DFT results

At the DD-PBE0 on HSE06 geometries level, interstitial Cu neighboring a Si-on-Hf substitution in monoclinic HfO$_{2}$ in P2$_{1}$/c (charge +2, spin 1/2, about C1 symmetry, nucleus: Cu with 5 O at 1.91 to 2.24 Å, 1 Si at 2.52 Å and 1 Hf at 2.74 Å, part of the defect and with the most spin) (remark: not checked against measurements) shows a quadrupole coupling eQVzz/h of ⁶³Cu of 61.6 MHz.